Relaxed structures from a DFT study of Fe on Ga's site near the interface of amorphous Al2O3 on amorphous InGa3Zn2O8

They can include metastable forms and reference structures, such as a clean host or a free molecule. Learned potentials proposed many of the starting structures, and made any amorphous part.

A periodic cell (Al52FeGa29In10O158Zn20, charge +4, net moment 1 μB), relaxed in r2SCAN:
270
Lattice="11 0 0 0 11 0 0 0 25.3497" pbc="T T T"
Ga 8.378 3.86 0.209
O 7.894 9.385 0.237
O 0.308 9.904 0.299
In 2.526 3.904 0.446
O 5.576 7.165 0.647
Zn 7.627 0.363 0.74
Zn 3.611 0.667 0.722
Ga 9.611 9.091 0.948
Ga 5.553 5.223 0.989
O 8.967 5.434 1.099
Ga 3.453 7.325 1.062
O 5.797 3.211 1.221
O 3.693 5.45 1.222
In 10.998 6.175 1.247
O 1.537 7.721 1.237
O 9.025 2.776 1.576
O 3.007 2.292 1.687
Zn 10.969 2.871 1.698
O 3.335 10.069 1.748
O 0.41 0.989 1.781
Zn 1.474 9.711 1.925
O 9.02 10.559 2.14
O 6.297 0.36 2.174
O 0.811 4.474 2.337
O 9.879 7.776 2.329
Ga 6.043 2.096 2.627
Zn 8.307 6.385 2.705
O 6.029 5.522 2.819
O 3.974 7.794 2.839
O 7.267 7.993 3.034
Ga 10.326 0.376 3.164
Zn 8.736 3.628 3.236
Ga 5.661 7.283 3.415
In 7.31 10.004 3.439
Ga 2.824 2.006 3.465
Ga 3.89 9.861 3.478
O 0.402 9.823 3.614
O 4.651 2.543 3.875
O 7.29 2.463 3.945
Zn 4.756 4.561 3.858
O 0.969 6.721 3.911
Ga 10.715 8.069 3.957
O 2.886 0.34 4.144
Ga 1.276 4.831 4.096
O 8.788 5.22 4.224
O 10.018 1.852 4.275
Zn 2.786 7.168 4.351
O 5.465 9.759 4.413
O 1.783 2.985 4.584
O 3.169 5.255 4.781
O 8.64 10.678 4.93
O 3.022 8.913 5.094
Zn 1.637 10.32 5.138
Ga 8.312 1.517 5.204
O 5.311 7.237 5.266
Ga 5.481 2.461 5.575
O 5.904 4.276 5.612
O 10.054 8.015 5.642
Zn 10.736 2.899 5.818
O 0.529 4.713 5.845
Ga 4.708 8.879 6.017
In 7.852 4.934 6.078
O 6.669 1.196 6.171
Zn 4.758 5.818 6.351
O 8.779 2.889 6.47
In 2.429 3.876 6.563
Zn 10.726 6.336 6.577
In 9.069 9.539 6.664
O 0.581 10.329 6.698
O 4.043 2.475 6.761
O 4.584 10.46 7.048
O 7.051 9.131 7.226
O 0.941 2.483 7.432
O 9.098 5.814 7.41
Ga 6.375 10.834 7.443
O 1.277 7.078 7.506
Zn 1.528 0.638 7.715
O 6.272 5.982 7.657
O 3.66 5.136 7.791
O 4.252 8.033 7.832
Ga 0.832 8.792 7.768
O 8.723 0.251 8.024
In 8.004 2.257 8.412
Ga 4.424 1.894 8.454
O 10.085 8.958 8.499
O 6.117 1.204 8.745
Zn 2.844 6.802 8.658
Ga 3.867 9.791 8.704
In 6.189 7.841 8.836
O 3.113 0.725 8.893
O 7.071 4.123 8.928
O 2.044 9.453 8.945
Ga 5.303 4.823 8.959
Ga 0.316 2.75 9.192
Zn 8.828 5.186 9.188
O 9.586 3.263 9.485
O 0.2 0.883 9.664
O 4.479 3.266 9.692
O 5.496 9.709 9.675
Ga 9.558 10.91 9.695
O 1.603 3.945 9.782
Ga 9.537 7.924 9.927
O 7.83 7.247 9.962
O 5.004 6.293 10.051
O 10.199 6.263 10.245
Zn 1.843 0.025 10.335
O 8.207 1.004 10.526
Zn 6.309 0.251 10.582
O 2.325 6.895 10.695
Ga 3.035 3.31 10.819
O 9.779 9.496 10.979
In 0.814 5.412 11.143
O 2.979 9.845 11.32
O 2.418 1.732 11.526
In 9.116 2.567 11.635
Zn 7.723 6.254 11.661
Ga 4.221 6.382 11.708
O 10.97 3.516 11.947
Ga 2.192 8.354 11.924
O 3.444 4.651 12.042
O 5.344 0.954 12.122
O 8.201 4.47 12.127
Zn 3.631 0.21 12.519
O 6.021 6.904 12.471
O 10.263 1.081 12.823
Ga 1.041 1.565 12.803
Ga 9.843 9.171 12.814
O 8.41 7.915 12.871
O 3.463 7.5 13.013
O 0.598 8.325 12.96
O 0.627 5.637 13.248
Ga 6.168 1.913 13.408
O 1.916 0.067 13.494
Fe 6.725 8.158 13.54
O 8.016 2.14 13.618
O 5.97 3.715 13.661
Al 0.042 4.051 13.658
Al 7.824 4.105 13.823
Zn 4.081 4.152 13.759
O 6.676 9.888 13.861
O 1.269 2.857 14.072
Al 0.699 7.048 14.242
O 9.71 10.032 14.416
Ga 9.453 0.964 14.584
O 9.547 4.055 14.594
O 7.495 5.636 14.77
Al 3.707 7.501 14.836
O 4.205 5.714 15.021
O 5.75 7.642 15.049
O 5.536 1.35 15.107
O 3.354 9.318 15.068
Al 1.985 10.48 15.123
O 2.066 6.78 15.273
O 10.322 7.284 15.278
Al 6.515 10.861 15.346
O 3.301 3.424 15.494
Al 5.877 5.772 15.62
Al 8.784 6.486 15.726
Al 1.464 2.493 15.843
O 8.107 0.371 15.917
O 10.554 1.902 15.892
Al 2.553 5.117 15.879
Al 9.962 8.998 15.9
O 2.318 0.938 16.044
O 0.684 9.651 16.05
O 8.287 8.217 16.076
Al 4.812 2.696 16.154
O 0.864 4.269 16.152
Al 9.888 3.582 16.393
O 5.862 4.119 16.468
O 5.765 9.811 16.512
Al 6.626 8.229 16.736
Al 4.087 9.393 16.683
O 9.039 5.196 16.942
O 8.172 2.873 16.953
O 4.098 7.673 16.959
O 6.71 6.399 17.164
Al 7.377 4.404 17.364
Al 8.083 1.218 17.483
O 4.394 1.942 17.649
O 2.703 5.312 17.622
O 2.977 10.183 17.687
O 1.618 2.506 17.808
Al 1.202 9.622 17.779
Al 2.77 1.02 17.924
Al 2.956 6.989 18.11
O 10.272 9.093 18.142
O 10.382 3.458 18.234
Al 1.246 4.321 18.212
O 6.638 0.626 18.32
O 1.486 7.95 18.25
O 9.448 0.795 18.526
O 6.952 8.56 18.456
O 0.98 0.184 18.623
Al 0.013 1.795 18.581
O 0.21 5.724 18.645
Al 7.338 6.843 18.928
Al 10.826 7.429 18.892
Al 9.546 5.032 18.984
O 7.58 4.804 19.081
O 9.091 6.864 19.135
Al 5.229 1.585 19.198
Al 6.504 10.099 19.345
Al 9.555 10.223 19.378
O 3.512 0.945 19.669
O 3.581 6.803 19.737
O 4.915 9.316 19.802
O 1.954 4.201 19.999
O 6.051 2.921 20.132
O 6.083 6.475 20.139
O 0.538 1.868 20.3
O 8.04 10.028 20.274
Al 1.087 0.131 20.502
Al 6.226 4.706 20.528
O 5.807 0.465 20.614
O 2.259 9.756 20.618
O 9.837 4.646 20.714
Al 3.013 5.441 20.674
O 0.268 7.495 20.707
Al 4.913 7.737 20.673
Al 3.938 10.536 20.715
O 10.558 10.246 20.806
Al 1.43 3.015 21.224
O 4.418 4.61 21.357
Al 6.639 1.816 21.492
Al 0.074 5.699 21.587
Al 1.872 8.255 21.604
O 1.807 6.325 21.705
O 6.319 8.613 21.702
O 8.327 2.313 21.941
O 3.674 8.154 21.945
O 7.256 4.857 22.035
Al 7.756 9.642 21.974
Al 8.88 4.108 22.127
O 2.791 2.429 22.247
O 1.121 0.378 22.299
O 0.618 4.044 22.394
O 4.032 10.93 22.516
Al 4.21 3.407 22.662
Al 10.736 10.194 22.653
O 5.699 2.468 22.847
O 9.881 6.028 22.82
O 9.213 9.055 22.763
O 7.198 0.127 22.877
Al 2.588 0.824 23.074
O 0.928 8.824 23.071
O 5.144 6.432 23.29
Al 8.572 1.428 23.493
Al 6.693 5.762 23.461
Al 9.353 7.468 23.6
Al 4.309 7.91 23.551
Al 5.478 10.844 23.58
O 10.044 0.492 23.895
O 9.349 3.664 23.884
O 7.667 7.132 24.044
Al 0.114 3.966 24.064
O 5.516 9.147 24.12
O 4.111 3.544 24.42
O 2.183 0.546 24.726
O 2.976 7.989 24.676
Al 5.752 2.631 24.782
O 6.705 4.579 24.824
Al 1.155 8.392 24.834
O 5.167 0.903 24.932
O 7.581 1.949 24.876
O 0.986 5.178 24.989
O 10.374 7.708 25.021
O 0.594 2.604 25.084
Al 6.687 8.208 25.106
Al 0.481 0.76 25.265

A periodic cell (Al52FeGa29In10O158Zn20, net moment 1 μB), relaxed in r2SCAN:
270
Lattice="11 0 0 0 11 0 0 0 25.3497" pbc="T T T"
Ga 8.357 3.901 0.232
O 7.859 9.373 0.226
O 0.274 9.901 0.282
In 2.506 3.898 0.436
Zn 7.556 0.327 0.718
Zn 3.598 0.671 0.681
O 5.607 7.192 0.747
Ga 9.577 9.085 0.927
Ga 5.534 5.233 0.965
Ga 3.423 7.336 1.01
O 5.781 3.188 1.211
O 3.675 5.465 1.161
O 8.937 5.458 1.165
In 10.97 6.184 1.249
O 1.501 7.722 1.198
O 8.968 2.816 1.616
O 2.981 2.284 1.676
Zn 10.914 2.862 1.695
O 3.283 10.095 1.726
O 0.349 0.981 1.762
Zn 1.431 9.702 1.901
O 8.971 10.548 2.138
O 6.262 0.347 2.184
O 0.776 4.456 2.324
O 9.852 7.791 2.324
Ga 6.026 2.091 2.623
O 5.993 5.502 2.807
Zn 8.288 6.397 2.775
O 3.91 7.811 2.788
O 7.245 7.989 3.123
Ga 10.276 0.372 3.159
Zn 8.681 3.669 3.281
Ga 5.604 7.281 3.334
Ga 2.809 2.004 3.457
Ga 3.834 9.85 3.451
In 7.273 10.006 3.475
O 0.365 9.825 3.597
O 7.264 2.448 3.949
O 4.634 2.535 3.868
Zn 4.756 4.571 3.909
O 0.935 6.71 3.872
Ga 10.695 8.066 3.957
O 2.848 0.335 4.127
Ga 1.251 4.804 4.078
O 9.997 1.854 4.278
O 8.71 5.231 4.312
Zn 2.777 7.13 4.341
O 5.401 9.758 4.397
O 1.74 2.939 4.579
O 3.091 5.202 4.684
O 8.648 10.677 4.929
O 2.932 8.911 5.045
Zn 1.583 10.345 5.129
Ga 8.3 1.517 5.215
O 5.131 7.215 5.167
Ga 5.48 2.447 5.566
O 5.891 4.259 5.626
O 10.01 7.99 5.628
O 0.509 4.689 5.826
Zn 10.703 2.892 5.859
Ga 4.602 8.848 5.98
O 6.641 1.139 6.118
In 7.801 4.98 6.218
Zn 4.79 5.851 6.419
O 8.752 2.854 6.505
In 2.433 3.86 6.532
Zn 10.733 6.324 6.583
O 4.039 2.436 6.739
In 9.114 9.567 6.695
O 0.522 10.291 6.681
O 4.521 10.441 6.996
O 7.076 9.162 7.202
O 0.956 2.442 7.435
O 1.346 7.049 7.424
Ga 6.297 10.808 7.396
O 9.186 5.726 7.492
O 6.303 6.008 7.655
Ga 0.844 8.73 7.749
Zn 1.5 0.563 7.764
O 3.629 5.089 7.76
O 4.2 8.041 7.804
O 8.85 0.245 8.09
Ga 4.436 1.923 8.454
In 8.037 2.214 8.488
O 10.108 8.806 8.452
O 6.121 1.171 8.704
Zn 2.859 6.698 8.703
Ga 3.848 9.786 8.682
In 6.173 7.826 8.772
O 3.144 0.74 8.898
O 2.004 9.556 8.864
Ga 5.448 4.834 8.955
O 7.126 3.995 9.081
Ga 0.373 2.734 9.2
Zn 8.774 5.119 9.256
O 9.657 3.221 9.537
O 5.489 9.713 9.617
O 0.249 0.88 9.713
O 4.503 3.296 9.669
O 1.61 3.954 9.819
Ga 9.589 10.946 9.794
Ga 9.501 7.907 9.925
O 4.883 6.298 9.996
O 7.769 7.344 9.983
Zn 1.901 0.044 10.364
O 10.03 6.221 10.398
Zn 6.304 0.236 10.563
O 8.208 1.01 10.571
O 2.041 6.933 10.571
Ga 3.078 3.35 10.822
O 9.837 9.486 10.968
In 0.727 5.387 11.189
O 3.003 9.794 11.283
O 2.466 1.743 11.504
In 9.172 2.591 11.68
Zn 7.878 6.295 11.713
Ga 4.521 6.319 11.807
Ga 2.213 8.27 11.852
O 3.542 4.663 12.048
O 5.345 0.968 12.092
O 0.019 3.521 12.07
O 8.22 4.439 12.135
Zn 3.669 0.153 12.506
O 6.149 6.752 12.525
O 10.3 1.04 12.803
Ga 1.072 1.552 12.767
Ga 9.888 9.142 12.826
O 3.533 7.474 12.927
O 8.507 7.888 12.869
O 0.657 8.344 12.977
O 0.662 5.657 13.289
Ga 6.204 1.854 13.416
O 1.968 0.05 13.478
Fe 6.791 8.235 13.549
O 8.047 2.095 13.632
O 6.001 3.663 13.67
Al 0.175 4.068 13.849
Zn 4.114 4.107 13.771
Al 7.843 4.094 13.826
O 6.662 9.995 13.853
O 1.395 2.786 14.034
Al 0.727 7.083 14.263
O 9.728 10.03 14.43
Ga 9.469 0.947 14.58
O 9.551 4.017 14.588
O 7.527 5.608 14.797
Al 3.779 7.516 14.764
O 4.22 5.709 14.989
O 5.552 1.362 15.134
O 5.756 7.641 15.072
O 3.406 9.31 15.075
Al 2.038 10.481 15.12
O 2.128 6.84 15.249
O 10.35 7.299 15.31
Al 6.525 10.862 15.365
O 3.331 3.438 15.518
Al 5.895 5.805 15.595
Al 8.795 6.509 15.736
Al 1.532 2.519 15.81
O 0.862 4.312 15.847
Al 2.564 5.158 15.845
O 8.122 0.376 15.942
O 10.586 1.914 15.879
Al 9.98 9.013 15.938
O 2.348 0.955 16.034
O 0.715 9.669 16.029
O 8.3 8.231 16.094
Al 4.839 2.71 16.17
Al 9.871 3.579 16.373
O 5.864 4.143 16.47
O 5.772 9.818 16.532
Al 6.62 8.225 16.73
Al 4.107 9.359 16.722
O 9.063 5.199 16.931
O 8.169 2.89 16.954
O 4.133 7.655 17.034
O 6.749 6.389 17.158
Al 7.384 4.444 17.351
Al 8.068 1.235 17.493
O 2.66 5.319 17.594
O 2.97 10.204 17.647
O 4.404 1.96 17.665
O 1.649 2.587 17.758
Al 1.214 9.64 17.762
Al 2.78 1.035 17.908
O 10.282 9.141 18.106
O 10.428 3.49 18.187
Al 2.953 6.988 18.15
O 1.492 7.973 18.224
O 6.634 0.636 18.331
Al 1.293 4.354 18.344
O 9.465 0.842 18.501
Al 0.031 1.823 18.527
O 6.938 8.554 18.459
O 1.002 0.233 18.574
O 0.223 5.75 18.592
Al 9.562 5.079 18.945
Al 7.343 6.853 18.925
Al 10.849 7.458 18.951
O 7.603 4.802 19.075
O 9.091 6.887 19.076
Al 5.232 1.576 19.216
Al 9.551 10.264 19.349
Al 6.473 10.079 19.376
O 3.493 0.954 19.669
O 4.825 9.368 19.665
O 3.546 6.811 19.783
O 6.059 2.931 20.133
O 1.98 4.257 20.071
O 6.052 6.457 20.084
O 0.575 1.916 20.243
O 8.053 10.088 20.229
Al 1.087 0.168 20.474
Al 6.239 4.719 20.524
O 5.81 0.482 20.625
Al 5 7.844 20.645
O 2.203 9.757 20.593
O 9.875 4.716 20.671
O 0.28 7.518 20.675
Al 3.88 10.493 20.678
Al 3.03 5.508 20.829
O 10.539 10.34 20.773
Al 1.397 3.045 21.251
O 4.46 4.618 21.396
Al 6.659 1.836 21.488
Al 0.127 5.848 21.532
Al 1.822 8.164 21.536
O 6.344 8.582 21.633
O 1.882 6.257 21.933
O 3.681 8.2 21.895
Al 7.699 9.577 21.896
O 8.34 2.354 21.979
O 7.275 4.892 22.033
Al 8.964 4.227 22.148
O 1.102 0.42 22.273
O 2.775 2.462 22.26
O 0.489 3.983 22.4
O 4.008 10.941 22.488
Al 10.72 10.19 22.592
Al 4.215 3.41 22.673
O 9.19 9.066 22.721
O 9.86 6.047 22.763
O 7.193 0.104 22.859
O 5.708 2.475 22.851
O 0.909 8.841 23.041
Al 2.573 0.834 23.05
Al 8.526 1.363 23.467
Al 6.653 5.771 23.452
O 5.077 6.389 23.455
Al 4.286 7.911 23.496
Al 5.464 10.805 23.536
Al 9.319 7.482 23.553
O 10.031 0.484 23.878
O 9.319 3.782 23.95
Al 0.085 3.973 24.079
O 7.653 7.115 24.056
O 5.45 9.146 24.162
O 4.099 3.495 24.434
O 2.954 8.016 24.647
O 2.153 0.559 24.704
Al 5.757 2.605 24.775
O 6.689 4.581 24.834
Al 1.126 8.392 24.786
O 5.171 0.873 24.906
O 7.583 1.921 24.873
O 0.966 5.174 25.004
O 10.338 7.705 24.992
O 0.555 2.602 25.093
Al 6.645 8.196 25.08
Al 0.443 0.756 25.237

A periodic cell (Al52FeGa29In10O158Zn20, charge +1, net moment 2 μB), relaxed in r2SCAN:
270
Lattice="11 0 0 0 11 0 0 0 25.3497" pbc="T T T"
Ga 8.359 3.9 0.229
O 7.86 9.376 0.229
O 0.28 9.905 0.285
In 2.511 3.902 0.435
Zn 7.551 0.328 0.709
Zn 3.602 0.677 0.68
O 5.606 7.195 0.736
Ga 9.582 9.091 0.926
Ga 5.538 5.232 0.962
Ga 3.436 7.34 1.004
O 5.786 3.19 1.209
O 3.68 5.467 1.166
O 8.944 5.46 1.158
In 10.977 6.189 1.243
O 1.512 7.725 1.198
O 8.97 2.819 1.618
O 2.987 2.288 1.677
Zn 10.917 2.872 1.69
O 3.292 10.103 1.73
O 0.36 0.991 1.762
Zn 1.442 9.7 1.898
O 8.978 10.553 2.139
O 6.264 0.349 2.183
O 0.779 4.464 2.325
O 9.861 7.795 2.328
Ga 6.029 2.093 2.621
O 6.003 5.502 2.803
Zn 8.298 6.402 2.762
O 3.926 7.818 2.786
Ga 10.287 0.38 3.149
O 7.256 7.99 3.122
Zn 8.674 3.679 3.274
Ga 5.617 7.279 3.332
Ga 3.852 9.86 3.45
Ga 2.811 2.004 3.456
In 7.282 10.009 3.464
O 0.374 9.831 3.599
O 4.636 2.54 3.866
Zn 4.762 4.573 3.901
O 0.943 6.716 3.885
O 7.265 2.45 3.955
Ga 10.706 8.072 3.958
O 2.867 0.34 4.14
Ga 1.258 4.81 4.076
O 10.004 1.846 4.284
O 8.722 5.24 4.307
Zn 2.791 7.131 4.318
O 5.415 9.766 4.406
O 1.743 2.943 4.582
O 3.101 5.205 4.689
O 8.638 10.676 4.939
O 2.946 8.903 5.05
Zn 1.597 10.332 5.118
Ga 8.309 1.522 5.214
O 5.156 7.21 5.169
Ga 5.487 2.45 5.558
O 5.896 4.26 5.626
O 10.061 8.015 5.652
Zn 10.717 2.901 5.841
O 0.522 4.699 5.83
Ga 4.617 8.841 5.971
O 6.653 1.156 6.136
In 7.813 4.982 6.206
Zn 4.809 5.846 6.421
O 8.763 2.871 6.501
In 2.449 3.87 6.523
Zn 10.743 6.324 6.581
O 4.043 2.428 6.737
In 9.115 9.569 6.689
O 0.581 10.306 6.707
O 4.541 10.419 7.012
O 7.093 9.15 7.228
O 0.965 2.46 7.433
Ga 6.318 10.804 7.383
O 9.177 5.767 7.487
O 1.305 7.051 7.508
Zn 1.56 0.612 7.706
O 6.321 5.988 7.662
O 3.645 5.086 7.773
O 4.224 8.015 7.804
Ga 0.851 8.758 7.775
O 8.84 0.258 8.059
Ga 4.442 1.901 8.444
In 8.036 2.211 8.473
O 10.111 8.898 8.506
O 6.12 1.146 8.714
Zn 2.872 6.709 8.665
Ga 3.87 9.75 8.691
In 6.2 7.804 8.773
O 3.141 0.714 8.881
O 2.044 9.462 8.941
Ga 5.474 4.807 8.958
O 7.153 3.985 9.114
Ga 0.375 2.713 9.198
Zn 8.833 5.103 9.239
O 9.664 3.213 9.537
O 0.245 0.86 9.711
O 4.514 3.269 9.671
O 5.492 9.668 9.656
O 1.618 3.929 9.825
Ga 9.594 10.909 9.752
Ga 9.533 7.891 9.931
O 4.991 6.269 10.026
O 7.805 7.303 10.006
Zn 1.895 0.011 10.335
O 10.159 6.231 10.324
Zn 6.312 0.219 10.557
O 8.219 0.985 10.557
O 2.302 6.861 10.708
Ga 3.084 3.309 10.814
O 9.796 9.469 10.998
In 0.786 5.362 11.2
O 3.005 9.81 11.318
O 2.462 1.715 11.506
In 9.16 2.58 11.662
Zn 7.717 6.247 11.657
Ga 4.245 6.374 11.702
Ga 2.191 8.328 11.92
O 3.489 4.639 12.049
O 5.362 0.937 12.111
O 0.002 3.503 12.075
O 8.209 4.471 12.129
Zn 3.649 0.189 12.518
O 6.022 6.876 12.484
O 10.278 1.016 12.807
Ga 1.05 1.538 12.76
Ga 9.849 9.182 12.842
O 8.361 7.957 12.873
O 3.482 7.504 13.007
O 0.596 8.324 12.965
O 0.669 5.64 13.285
Ga 6.188 1.895 13.401
O 1.94 0.035 13.484
Fe 6.676 8.199 13.503
O 8.034 2.114 13.608
O 5.995 3.698 13.663
Zn 4.109 4.145 13.769
Al 7.849 4.106 13.823
Al 0.169 4.053 13.853
O 6.635 9.907 13.874
O 1.386 2.767 14.03
Al 0.703 7.065 14.26
O 9.7 10.025 14.452
Ga 9.466 0.956 14.585
O 9.54 4.016 14.586
O 7.513 5.634 14.768
Al 3.727 7.523 14.837
O 4.218 5.731 15.009
O 5.785 7.653 15.033
O 5.538 1.359 15.11
O 3.404 9.329 15.092
Al 2.032 10.489 15.132
O 2.086 6.826 15.273
O 10.319 7.295 15.286
Al 6.507 10.868 15.369
O 3.328 3.447 15.506
Al 5.896 5.786 15.608
Al 8.774 6.51 15.748
Al 1.518 2.513 15.808
O 0.846 4.303 15.827
Al 2.542 5.144 15.848
O 8.099 0.388 15.921
O 10.576 1.912 15.873
O 2.349 0.961 16.038
Al 9.984 9.007 15.964
O 0.713 9.666 16.03
O 8.306 8.236 16.115
Al 4.825 2.707 16.167
Al 9.863 3.576 16.376
O 5.869 4.133 16.464
O 5.774 9.801 16.523
Al 4.104 9.374 16.741
Al 6.65 8.238 16.761
O 9.039 5.19 16.922
O 8.164 2.876 16.957
O 4.104 7.648 16.969
O 6.731 6.404 17.146
Al 7.381 4.417 17.367
Al 8.057 1.222 17.497
O 2.654 5.309 17.592
O 4.402 1.956 17.661
O 2.961 10.21 17.656
O 1.64 2.592 17.754
Al 1.21 9.642 17.769
Al 2.771 1.041 17.918
Al 2.944 6.981 18.136
O 10.28 9.139 18.096
O 10.416 3.489 18.185
O 1.489 7.971 18.217
O 6.623 0.618 18.326
Al 1.292 4.35 18.36
O 9.463 0.836 18.488
Al 0.021 1.825 18.534
O 6.936 8.549 18.484
O 0.995 0.239 18.572
O 0.218 5.747 18.577
Al 7.341 6.843 18.944
Al 9.562 5.077 18.952
Al 10.849 7.452 18.953
O 7.597 4.809 19.076
O 9.09 6.884 19.067
Al 5.229 1.57 19.217
Al 9.555 10.266 19.349
Al 6.468 10.071 19.415
O 4.803 9.368 19.636
O 3.487 0.958 19.67
O 3.551 6.806 19.762
O 6.063 2.923 20.129
O 1.98 4.26 20.073
O 6.046 6.452 20.092
O 0.573 1.922 20.243
O 8.064 10.109 20.231
Al 1.087 0.173 20.477
Al 6.225 4.712 20.538
O 5.804 0.475 20.623
Al 4.994 7.849 20.63
O 2.195 9.757 20.586
O 9.877 4.718 20.672
O 0.279 7.513 20.672
Al 3.871 10.488 20.676
Al 3.034 5.514 20.825
O 10.544 10.339 20.771
Al 1.399 3.047 21.257
O 4.459 4.613 21.391
Al 6.664 1.826 21.492
Al 0.132 5.844 21.543
Al 1.817 8.168 21.536
O 6.345 8.621 21.578
O 1.89 6.266 21.929
O 3.683 8.206 21.881
Al 7.708 9.591 21.896
O 8.344 2.358 21.972
O 7.275 4.892 22.033
Al 8.962 4.225 22.147
O 1.103 0.425 22.273
O 2.776 2.463 22.261
O 0.496 3.996 22.4
O 4.006 10.941 22.483
Al 10.722 10.195 22.595
Al 4.216 3.41 22.674
O 9.193 9.07 22.722
O 5.709 2.474 22.847
O 9.862 6.046 22.769
O 7.195 0.119 22.85
O 0.911 8.845 23.039
Al 2.575 0.836 23.051
O 5.081 6.396 23.432
Al 8.537 1.38 23.468
Al 6.655 5.774 23.452
Al 4.286 7.915 23.487
Al 5.465 10.811 23.529
Al 9.323 7.485 23.554
O 10.036 0.49 23.879
O 9.322 3.772 23.945
O 7.653 7.123 24.046
Al 0.088 3.978 24.078
O 5.462 9.147 24.139
O 4.104 3.499 24.435
O 2.959 8.022 24.642
O 2.158 0.56 24.704
Al 5.76 2.607 24.773
O 6.692 4.586 24.833
Al 1.132 8.398 24.785
O 5.177 0.873 24.905
O 7.586 1.928 24.872
O 0.971 5.179 25.002
O 10.342 7.711 24.993
O 0.561 2.607 25.091
Al 6.647 8.202 25.075
Al 0.449 0.761 25.237
